{"formula": "tetragonal BeMgSi2P4", "sg": "No. 82", "case": "compare: mixture", "xc": "RPBE against the same mixture relaxed again", "RPBE energy relative to the mixture of competing phases [meV atom⁻¹]": 52}
{"formula": "tetragonal Fe3B2", "sg": "No. 127", "case": "compare: mixture", "xc": "RPBE against the same mixture relaxed again", "RPBE energy relative to the mixture of competing phases [meV atom⁻¹]": 36}